Simulation summary

formula & system & theory & sum of atomic spin populations over the first reactant \\
\hline
reactant-side complex (gas-phase ligand exchange, MoH3Cl + AlH3 → MoH4 + AlH2Cl) & triplet & ωB97X-D3(BJ) & 1.92 \\